| Compound | Symmetry | System | Theory | Result |
|---|---|---|---|---|
| Ga₂SrH₆ | No. 160 | at the lattice parameters of RaGa₂H₆ | r2SCAN+D3(BJ) | minimum optical phonon frequency ω_min at the Γ point (imaginary modes negative) -468.4 cm⁻¹ |
| Ti2Nb2VN5 | P3m1 | - | DFT-PBEsol | minimum optical phonon frequency ω_min at the Γ point (imaginary modes negative) 102.9 cm⁻¹; phonon-induced electrical resistivity parallel to the basal plane at room temperature 25.53 μΩ cm; ρ_ph(300 K) along c 206.3 μΩ cm; electron-phonon interaction constant lambda 0.317; electron mean free path (EMFP) at room temperature 5.358 nm |